NpCuFrTe3 [Cmcm], 237Np Mössbauer spectrum by r2SCAN+rVV10 → isomer shift against NpAl2 (Np) 7 mm/s
IrZr4Si [P4/mcc] by r²SCAN → electrons per atom (filled shells, Zr 4d) 3.0, band centre from the Fermi level (filled shells, Zr 4d) -1.66 eV, electrons per atom (filled shells, Ir 5d) 7.9, band centre from the Fermi level (filled shells, Ir 5d) -3.24 eV, electrons per atom (filled shells, Si 3p) 3.0, band centre from the Fermi level (filled shells, Si 3p) -2.84 eV
SnAuPd4 [C2/m] by r²SCAN → mean Bader basin volume (Pd) 15.8 Å³, mean Bader basin volume (Au) 17.9 Å³, mean Bader basin volume (Sn) 15.3 Å³
H2BOF3 [P21/c] by r2SCAN+rVV10 → gap slope with pressure 188 meV/GPa, computed gap slope with log volume -3.04 eV, computed least direct gap slope with log volume -3.04 eV, hydrostatic bulk modulus 16.1 GPa
C26H29NO6 [P1] by r2SCAN+rVV10 shifted to the HSE06 gap → refractive index at 589 nm (at 17° from a) 1.70, refractive index at 589 nm (at 27° from c) 1.71, refractive index at 589 nm (at 35° from b) 1.83
Sn3RhLa3Ge2 [P-62m] by r²SCAN → electrons per atom (filled shells, Sn 5s) 1.4, band centre from the Fermi level (filled shells, Sn 5s) -7.56 eV, electrons per atom (filled shells, Sn 5p) 2.5, band centre from the Fermi level (filled shells, Sn 5p) -3.11 eV, electrons per atom (filled shells, Ge 4s) 1.4, band centre from the Fermi level (filled shells, Ge 4s) -8.37 eV
Ir2Rh4W [C2/m] by r²SCAN → unscreened plasma energy of free electrons 5.01 eV, least unscreened plasma energy over polarisations 4.60 eV, plasmonic quality −ε1/ε2 at 633 nm 0.53, sunlight absorbed by an opaque piece 24 %, daylight through a 10 nm film 10 %, width of hyperbolic range 0.00 eV
VBiPbO5 [P-1] by r²SCAN → electron effective mass 4.20 electron masses